First-principles data

According to HSE, triclinic EuMo₆S₈ has a calculated band gap of 0.00 eV.
At the HSE level, Ba₂MgV₂Si₄O₁₄ (P1, no. 1) shows a calculated band gap of 2.52 eV.
At the HSE level, Ti3Se2 (I4/mmm) shows a calculated band gap of 0.00 eV.
According to HSE, V₃Cl₈ (C2/m, no. 12) has a calculated band gap of 1.07 eV.
At the r2SCAN+U level, NiPd2F8 (C2/m) shows a calculated band gap of 1.22 eV.
According to HSE, CTGS (Ca₃Ga₃TaSi₂O₁₄) has a calculated band gap of 5.88 eV.
According to r²SCAN, NbSi (Cmcm, no. 63) has a calculated band gap of 0.00 eV.
According to HSE, BaInBi (P3m1, no. 156) has a calculated band gap of 0.63 eV.
At the HSE level, K₅Np₃O₁₂ (P6̄2m, no. 189) shows a calculated band gap of 0.00 eV.
According to r2SCAN+rVV10, cubic CsSnI₃ (Pm3̄m, no. 221) has a calculated band gap of 0.28 eV.
According to r²SCAN, Y2CSe (P63/mmc) has a calculated band gap of 0.22 eV.
At the HSE level, Ni₂FeRhO₆ (R3, no. 146) shows a calculated band gap of 0.11 eV.
At the HSE level, Sr₃Fe₂GeO₉ (P3̄m1, no. 164) shows a calculated band gap of 0.00 eV.
At the HSE level, BaMgZnO₃ (Cmcm, no. 63) shows a calculated band gap of 3.93 eV.
At the HSE level, CsKC₂ (Pnma, no. 62) shows a calculated band gap of 4.75 eV.
At the HSE level, AgN₂Br (Amm2, no. 38) shows a calculated band gap of 3.31 eV.